DFT results

r2SCAN meta-GGA predicts that orthorhombic Sr2SnSe3F2 in Pnma has a mean Bader charge (Sr) of 1.65 e, a mean Bader charge (Sn) of 1.30 e, a mean Bader charge (Se) of -0.95 e and a mean Bader charge (F) of -0.87 e.

r2SCAN meta-GGA predicts that tetragonal TaFePd6 in P4/mmm has a mean Bader charge (Ta) of 1.63 e, a mean Bader charge (Fe) of 0.81 e and a mean Bader charge (Pd) of -0.41 e.

r2SCAN meta-GGA gives orthorhombic Ca3IrCu in Pmmn a mean Bader charge (Ca) of 1.25 e, a mean Bader charge (Ir) of -2.44 e and a mean Bader charge (Cu) of -1.32 e.

r2SCAN+rVV10 predicts that monoclinic C12H14O4S in P21 has a mean Bader charge (C) of 0.13 e, a mean Bader charge (H) of 0.07 e, a mean Bader charge (O) of -1.28 e and a mean Bader charge (S) of 2.58 e.

r2SCAN+rVV10 predicts that C4H14MoN2S4 in P-1 has a mean Bader charge (N) of -1.13 e, a mean Bader charge (H) of 0.22 e, a mean Bader charge (Mo) of 1.64 e, a mean Bader charge (C) of 0.16 e and a mean Bader charge (S) of -0.79 e.

r2SCAN meta-GGA gives monoclinic Ca3PtAu in P21/c a mean Bader charge (Ca) of 1.32 e, a mean Bader charge (Pt) of -2.06 e and a mean Bader charge (Au) of -1.91 e.

r2SCAN+rVV10 gives triclinic C12H18FeO6Sn in P-1 a mean Bader charge (Fe) of 0.64 e, a mean Bader charge (Sn) of 1.67 e, a mean Bader charge (H) of 0.02 e, a mean Bader charge (C) of 0.38 e and a mean Bader charge (O) of -1.20 e.

r2SCAN+U gives monoclinic Cs2TlMo3F12 in C2/m a mean Bader charge (Cs) of 0.94 e, a mean Bader charge (Tl) of 0.89 e, a mean Bader charge (Mo) of 2.18 e and a mean Bader charge (F) of -0.78 e.

r2SCAN+U gives vanadium dioxide(A) in P4/ncc a mean Bader charge (V) of 2.18 e and a mean Bader charge (O) of -1.09 e.

r2SCAN meta-GGA gives rhombohedral BaPd2Zn in R-3m a mean Bader charge (Ba) of 1.24 e, a mean Bader charge (Pd) of -0.70 e and a mean Bader charge (Zn) of 0.16 e.

r2SCAN meta-GGA predicts that trigonal MgSnTeO6 in P321 has a mean Bader charge (Mg) of 1.78 e, a mean Bader charge (Sn) of 2.61 e, a mean Bader charge (Te) of 3.46 e and a mean Bader charge (O) of -1.31 e.

r2SCAN meta-GGA gives rhombohedral Au6Zn12Sn in R-3m a mean Bader charge (Au) of -0.79 e, a mean Bader charge (Zn) of 0.38 e and a mean Bader charge (Sn) of 0.18 e.

r2SCAN meta-GGA gives tetragonal Mg4TaRh5 in P4/mmm a mean Bader charge (Mg) of 1.58 e, a mean Bader charge (Ta) of 1.46 e and a mean Bader charge (Rh) of -1.56 e.

r2SCAN+rVV10 gives monoclinic C8H16N2O8S2 in P21/c a mean Bader charge (C) of 0.28 e, a mean Bader charge (H) of 0.22 e, a mean Bader charge (O) of -1.40 e, a mean Bader charge (N) of -1.35 e and a mean Bader charge (S) of 4.04 e.

r2SCAN+rVV10 predicts that triclinic KOsONBr5 in P-1 has a mean Bader charge (K) of 0.86 e, a mean Bader charge (Os) of 1.38 e, a mean Bader charge (O) of -0.34 e, a mean Bader charge (N) of 0.16 e and a mean Bader charge (Br) of -0.41 e.

r2SCAN+U predicts that triclinic Mn5Si4O14 in P-1 has a mean Bader charge (Mn) of 1.68 e, a mean Bader charge (Si) of 3.32 e and a mean Bader charge (O) of -1.55 e.

r2SCAN+rVV10 gives La6CSe3S2 in C2/m a mean Bader charge (La) of 1.58 e, a mean Bader charge (C) of -2.15 e, a mean Bader charge (Se) of -1.42 e and a mean Bader charge (S) of -1.55 e.

r2SCAN meta-GGA gives monoclinic Ba5Ag2Au in C2/c a mean Bader charge (Ba) of 0.97 e, a mean Bader charge (Ag) of -1.62 e and a mean Bader charge (Au) of -1.60 e.

r2SCAN meta-GGA predicts that orthorhombic ScV5Ru6 in Cmmm has a mean Bader charge (Sc) of 1.50 e, a mean Bader charge (V) of 1.10 e and a mean Bader charge (Ru) of -1.16 e.

r2SCAN meta-GGA gives monoclinic Ba2LaRhO6 in C2/m a mean Bader charge (Ba) of 1.58 e, a mean Bader charge (La) of 2.05 e, a mean Bader charge (Rh) of 1.85 e and a mean Bader charge (O) of -1.18 e.

r2SCAN meta-GGA gives orthorhombic Ba2Ag5Al5 in Amm2 a mean Bader charge (Ba) of 1.24 e, a mean Bader charge (Ag) of -1.24 e and a mean Bader charge (Al) of 0.74 e.

r2SCAN meta-GGA predicts that orthorhombic TiGeSi in Cmcm has a mean Bader charge (Ti) of 1.28 e, a mean Bader charge (Ge) of -0.77 e and a mean Bader charge (Si) of -0.51 e.

r2SCAN+rVV10 gives monoclinic La6BiAs5 in C2/m a mean Bader charge (La) of 1.66 e, a mean Bader charge (Bi) of -1.48 e and a mean Bader charge (As) of -1.69 e.

r2SCAN+U predicts that tetragonal iron(II) niobate in P42/mnm has a mean Bader charge (Fe) of 1.55 e, a mean Bader charge (Nb) of 2.91 e and a mean Bader charge (O) of -1.23 e.

r2SCAN meta-GGA predicts that tetragonal Ni5SnP in P4/mmm has a mean Bader charge (Ni) of -0.03 e, a mean Bader charge (Sn) of 0.52 e and a mean Bader charge (P) of -0.37 e.

r2SCAN meta-GGA predicts that tetragonal MoMnRh2 in I4/mmm has a mean Bader charge (Mo) of 0.73 e, a mean Bader charge (Mn) of 0.67 e and a mean Bader charge (Rh) of -0.70 e.

r2SCAN+rVV10 predicts that SrInI3 in Cmcm has a mean Bader charge (Sr) of 1.54 e, a mean Bader charge (In) of 0.68 e and a mean Bader charge (I) of -0.74 e.

r2SCAN meta-GGA gives monoclinic Ni3Zn in C2/m a mean Bader charge (Ni) of -0.09 e and a mean Bader charge (Zn) of 0.27 e.

r2SCAN meta-GGA gives tetragonal Sr2RhIr3Sn4 in P-4m2 a mean Bader charge (Sr) of 1.44 e, a mean Bader charge (Rh) of -0.69 e, a mean Bader charge (Ir) of -1.36 e and a mean Bader charge (Sn) of 0.48 e.

r2SCAN+rVV10 gives monoclinic Mg5Sb3 in Cm a mean Bader charge (Mg) of 1.49 e and a mean Bader charge (Sb) of -2.34 e.

r2SCAN meta-GGA gives Tb2Al3Ge4 in Cmce a mean Bader charge (Tb) of 1.52 e, a mean Bader charge (Al) of 1.48 e and a mean Bader charge (Ge) of -1.87 e.

r2SCAN meta-GGA gives tetragonal YTi4Co5 in P4/mmm a mean Bader charge (Y) of 1.35 e, a mean Bader charge (Ti) of 1.32 e and a mean Bader charge (Co) of -1.33 e.